Simulation summary

monoclinic Sr3Au2Ge2 (C2/m), (001)-oriented surface, 7.2 Å thick layer
functional: r2SCAN meta-GGA
⟨dNN⟩: 2.809 Å
film thickness t from the outermost nuclear positions: 5.428 Å
separation of the closest pair of atoms: 2.440 Å